{"formula": "Rb2PoBr6", "sg": "#87", "xc": "r2SCAN shifted to the HSE06 gap with spin–orbit coupling", "theoretical optical absorption onset relative to Eg [eV]": 0.22, "direct optical absorption onset E_onset at 10 μm⁻¹ [eV]": 2.67, "α_direct at λ = 589 nm [per μm]": 0.00, "limiting efficiency of a 0.5-micrometre-thick solar cell based on the direct absorption spectrum [%]": 9.4}
{"formula": "Na3LaAc2Te6", "sg": "#12", "xc": "r2SCAN+rVV10 shifted to the HSE06 gap", "theoretical optical absorption onset relative to Eg [eV]": 0.63, "direct optical absorption onset E_onset at 10 μm⁻¹ [eV]": 2.88, "α_direct at λ = 589 nm [per μm]": 0.00, "limiting efficiency of a 0.5-micrometre-thick solar cell based on the direct absorption spectrum [%]": 5.7}
{"formula": "TmP5", "sg": "#11", "xc": "r2SCAN shifted to the HSE06 gap", "remark": "4f levels left out", "theoretical optical absorption onset relative to Eg [eV]": 0.64, "direct optical absorption onset E_onset at 10 μm⁻¹ [eV]": 2.31, "α_direct at λ = 589 nm [per μm]": 7.9, "limiting efficiency of a 0.5-micrometre-thick solar cell based on the direct absorption spectrum [%]": 12.0}
{"formula": "infinite-layer SrFeO2", "xc": "r2SCAN+U shifted to the HSE06 gap", "theoretical optical absorption onset relative to Eg [eV]": 0.29, "direct optical absorption onset E_onset at 10 μm⁻¹ [eV]": 3.54, "α_direct at λ = 589 nm [per μm]": 0.00, "limiting efficiency of a 0.5-micrometre-thick solar cell based on the direct absorption spectrum [%]": 15.9}
{"formula": "TmAgHfS4", "sg": "#74", "xc": "r2SCAN shifted to the HSE06 gap", "remark": "4f levels left out", "theoretical optical absorption onset relative to Eg [eV]": 0.27, "direct optical absorption onset E_onset at 10 μm⁻¹ [eV]": 3.30, "α_direct at λ = 589 nm [per μm]": 2.2, "limiting efficiency of a 0.5-micrometre-thick solar cell based on the direct absorption spectrum [%]": 20.5}
{"formula": "SrLaCoMnO6", "sg": "#8", "xc": "r2SCAN+U shifted to the HSE06 gap", "theoretical optical absorption onset relative to Eg [eV]": 0.22, "direct optical absorption onset E_onset at 10 μm⁻¹ [eV]": 2.85, "α_direct at λ = 589 nm [per μm]": 0.00, "limiting efficiency of a 0.5-micrometre-thick solar cell based on the direct absorption spectrum [%]": 10.1}
{"formula": "Rb3KNp2Se6", "sg": "C2/m", "xc": "r2SCAN+rVV10 shifted to the HSE06 gap", "theoretical optical absorption onset relative to Eg [eV]": 0.10, "direct optical absorption onset E_onset at 10 μm⁻¹ [eV]": 2.44, "α_direct at λ = 589 nm [per μm]": 1.2, "limiting efficiency of a 0.5-micrometre-thick solar cell based on the direct absorption spectrum [%]": 21.4}
{"formula": "K4CrO5", "sg": "I4", "xc": "r2SCAN shifted to the HSE06 gap", "theoretical optical absorption onset relative to Eg [eV]": 0.38, "direct optical absorption onset E_onset at 10 μm⁻¹ [eV]": 3.46, "α_direct at λ = 589 nm [per μm]": 0.00, "limiting efficiency of a 0.5-micrometre-thick solar cell based on the direct absorption spectrum [%]": 2.5}
{"formula": "Ca2ZnSbAs", "sg": "#11", "xc": "r2SCAN+rVV10 shifted to the HSE06 gap", "theoretical optical absorption onset relative to Eg [eV]": 0.97, "direct optical absorption onset E_onset at 10 μm⁻¹ [eV]": 2.17, "α_direct at λ = 589 nm [per μm]": 7.0, "limiting efficiency of a 0.5-micrometre-thick solar cell based on the direct absorption spectrum [%]": 11.3}
{"formula": "Li2EuSiS4", "sg": "#121", "xc": "r2SCAN shifted to the HSE06 gap", "theoretical optical absorption onset relative to Eg [eV]": 0.24, "direct optical absorption onset E_onset at 10 μm⁻¹ [eV]": 3.45, "α_direct at λ = 589 nm [per μm]": 0.00, "limiting efficiency of a 0.5-micrometre-thick solar cell based on the direct absorption spectrum [%]": 6.7}
{"formula": "CsKCo2Cl8", "sg": "P-1", "xc": "r2SCAN+U+rVV10 shifted to the HSE06 gap", "theoretical optical absorption onset relative to Eg [eV]": 0.04, "direct optical absorption onset E_onset at 10 μm⁻¹ [eV]": 2.93, "α_direct at λ = 589 nm [per μm]": 0.00, "limiting efficiency of a 0.5-micrometre-thick solar cell based on the direct absorption spectrum [%]": 9.7}
{"formula": "Sr3Si4", "sg": "#136", "xc": "r2SCAN shifted to the HSE06 gap", "theoretical optical absorption onset relative to Eg [eV]": 0.28, "direct optical absorption onset E_onset at 10 μm⁻¹ [eV]": 0.84, "α_direct at λ = 589 nm [per μm]": 46, "limiting efficiency of a 0.5-micrometre-thick solar cell based on the direct absorption spectrum [%]": 7.4}
{"formula": "Zr2FePdSb2", "sg": "#122", "xc": "r2SCAN shifted to the HSE06 gap", "theoretical optical absorption onset relative to Eg [eV]": 0.68, "direct optical absorption onset E_onset at 10 μm⁻¹ [eV]": 1.97, "α_direct at λ = 589 nm [per μm]": 21, "limiting efficiency of a 0.5-micrometre-thick solar cell based on the direct absorption spectrum [%]": 15.1}
{"formula": "Ba2RhNpS6", "sg": "#12", "xc": "r2SCAN shifted to the HSE06 gap", "theoretical optical absorption onset relative to Eg [eV]": 0.15, "direct optical absorption onset E_onset at 10 μm⁻¹ [eV]": 1.61, "α_direct at λ = 589 nm [per μm]": 17, "limiting efficiency of a 0.5-micrometre-thick solar cell based on the direct absorption spectrum [%]": 27.7}
{"formula": "Sc2S2ICl", "sg": "#25", "xc": "r2SCAN+rVV10 shifted to the HSE06 gap", "theoretical optical absorption onset relative to Eg [eV]": 0.21, "direct optical absorption onset E_onset at 10 μm⁻¹ [eV]": 3.30, "α_direct at λ = 589 nm [per μm]": 0.00, "limiting efficiency of a 0.5-micrometre-thick solar cell based on the direct absorption spectrum [%]": 7.3}
{"formula": "Cs2VAs2", "sg": "Ibam", "xc": "r2SCAN+rVV10 shifted to the HSE06 gap", "theoretical optical absorption onset relative to Eg [eV]": 0.00, "direct optical absorption onset E_onset at 10 μm⁻¹ [eV]": 0.76, "limiting efficiency of a 0.5-micrometre-thick solar cell based on the direct absorption spectrum [%]": 23.1}
{"formula": "TaHTeSe", "sg": "#160", "xc": "r2SCAN+rVV10 shifted to the HSE06 gap", "theoretical optical absorption onset relative to Eg [eV]": 0.54, "direct optical absorption onset E_onset at 10 μm⁻¹ [eV]": 2.81, "α_direct at λ = 589 nm [per μm]": 0.00, "limiting efficiency of a 0.5-micrometre-thick solar cell based on the direct absorption spectrum [%]": 9.9}
{"formula": "MgV4O10", "sg": "#2", "xc": "r2SCAN+U shifted to the HSE06 gap", "theoretical optical absorption onset relative to Eg [eV]": 0.22, "direct optical absorption onset E_onset at 10 μm⁻¹ [eV]": 3.25, "α_direct at λ = 589 nm [per μm]": 0.00, "limiting efficiency of a 0.5-micrometre-thick solar cell based on the direct absorption spectrum [%]": 6.5}
{"formula": "beta-RbCuC2", "xc": "r2SCAN shifted to the HSE06 gap", "theoretical optical absorption onset relative to Eg [eV]": 0.13, "direct optical absorption onset E_onset at 10 μm⁻¹ [eV]": 3.21, "α_direct at λ = 589 nm [per μm]": 0.00, "limiting efficiency of a 0.5-micrometre-thick solar cell based on the direct absorption spectrum [%]": 3.2}
{"formula": "Tl3Mn2USe6", "sg": "#12", "xc": "r2SCAN+rVV10 shifted to the HSE06 gap", "theoretical optical absorption onset relative to Eg [eV]": 0.22, "direct optical absorption onset E_onset at 10 μm⁻¹ [eV]": 1.59, "α_direct at λ = 589 nm [per μm]": 25, "limiting efficiency of a 0.5-micrometre-thick solar cell based on the direct absorption spectrum [%]": 27.1}
{"formula": "Hf2Pd2AlBi", "sg": "#122", "xc": "r2SCAN shifted to the HSE06 gap with spin–orbit coupling", "theoretical optical absorption onset relative to Eg [eV]": 0.47, "direct optical absorption onset E_onset at 10 μm⁻¹ [eV]": 1.39, "α_direct at λ = 589 nm [per μm]": 44, "limiting efficiency of a 0.5-micrometre-thick solar cell based on the direct absorption spectrum [%]": 12.2}
{"formula": "YPSe2S2", "sg": "#2", "xc": "r2SCAN+rVV10 shifted to the HSE06 gap", "theoretical optical absorption onset relative to Eg [eV]": 0.80, "direct optical absorption onset E_onset at 10 μm⁻¹ [eV]": 3.62, "α_direct at λ = 589 nm [per μm]": 0.00, "limiting efficiency of a 0.5-micrometre-thick solar cell based on the direct absorption spectrum [%]": 8.1}
{"formula": "Sr2Fe(CN)2", "sg": "Ibam", "xc": "r2SCAN shifted to the HSE06 gap", "theoretical optical absorption onset relative to Eg [eV]": 0.17, "direct optical absorption onset E_onset at 10 μm⁻¹ [eV]": 1.74, "α_direct at λ = 589 nm [per μm]": 48, "limiting efficiency of a 0.5-micrometre-thick solar cell based on the direct absorption spectrum [%]": 26.3}
{"formula": "C11H14ClN3O3S", "sg": "#2", "xc": "r2SCAN+rVV10 shifted to the HSE06 gap", "theoretical optical absorption onset relative to Eg [eV]": 0.05, "direct optical absorption onset E_onset at 10 μm⁻¹ [eV]": 2.76, "α_direct at λ = 589 nm [per μm]": 0.00, "limiting efficiency of a 0.5-micrometre-thick solar cell based on the direct absorption spectrum [%]": 7.5}
{"formula": "LiSrMnCl6", "sg": "#5", "xc": "r2SCAN+U+rVV10 shifted to the HSE06 gap", "theoretical optical absorption onset relative to Eg [eV]": 0.12, "direct optical absorption onset E_onset at 10 μm⁻¹ [eV]": 2.61, "α_direct at λ = 589 nm [per μm]": 3.0, "limiting efficiency of a 0.5-micrometre-thick solar cell based on the direct absorption spectrum [%]": 19.1}
{"formula": "LiAg4F5", "sg": "#79", "xc": "r2SCAN shifted to the HSE06 gap", "theoretical optical absorption onset relative to Eg [eV]": 0.14, "direct optical absorption onset E_onset at 10 μm⁻¹ [eV]": 2.93, "α_direct at λ = 589 nm [per μm]": 1.9, "limiting efficiency of a 0.5-micrometre-thick solar cell based on the direct absorption spectrum [%]": 22.4}
{"formula": "LiLuTeS", "sg": "P3m1", "xc": "r2SCAN shifted to the HSE06 gap with spin–orbit coupling", "theoretical optical absorption onset relative to Eg [eV]": 1.09, "direct optical absorption onset E_onset at 10 μm⁻¹ [eV]": 3.50, "α_direct at λ = 589 nm [per μm]": 0.00, "limiting efficiency of a 0.5-micrometre-thick solar cell based on the direct absorption spectrum [%]": 1.5}
{"formula": "Fr2USe4", "sg": "#139", "xc": "r2SCAN+rVV10 shifted to the HSE06 gap", "theoretical optical absorption onset relative to Eg [eV]": 0.02, "direct optical absorption onset E_onset at 10 μm⁻¹ [eV]": 1.07, "α_direct at λ = 589 nm [per μm]": 18, "limiting efficiency of a 0.5-micrometre-thick solar cell based on the direct absorption spectrum [%]": 30.1}
{"formula": "Ca2LaAgTe4", "sg": "#10", "xc": "r2SCAN+rVV10 shifted to the HSE06 gap", "theoretical optical absorption onset relative to Eg [eV]": 1.06, "direct optical absorption onset E_onset at 10 μm⁻¹ [eV]": 2.72, "α_direct at λ = 589 nm [per μm]": 0.46, "limiting efficiency of a 0.5-micrometre-thick solar cell based on the direct absorption spectrum [%]": 11.0}
{"formula": "Ca2YbAsCl3", "sg": "#123", "xc": "r2SCAN+rVV10 shifted to the HSE06 gap", "theoretical optical absorption onset relative to Eg [eV]": 0.00, "direct optical absorption onset E_onset at 10 μm⁻¹ [eV]": 1.84, "α_direct at λ = 589 nm [per μm]": 22, "limiting efficiency of a 0.5-micrometre-thick solar cell based on the direct absorption spectrum [%]": 27.1}
{"formula": "Ca2AgSbSe4", "sg": "#10", "xc": "r2SCAN+rVV10 shifted to the HSE06 gap", "theoretical optical absorption onset relative to Eg [eV]": 0.20, "direct optical absorption onset E_onset at 10 μm⁻¹ [eV]": 2.33, "α_direct at λ = 589 nm [per μm]": 3.6, "limiting efficiency of a 0.5-micrometre-thick solar cell based on the direct absorption spectrum [%]": 24.8}
{"formula": "Na2UTiSe4", "sg": "#10", "xc": "r2SCAN shifted to the HSE06 gap", "theoretical optical absorption onset relative to Eg [eV]": 0.03, "direct optical absorption onset E_onset at 10 μm⁻¹ [eV]": 1.32, "α_direct at λ = 589 nm [per μm]": 29, "limiting efficiency of a 0.5-micrometre-thick solar cell based on the direct absorption spectrum [%]": 32.0}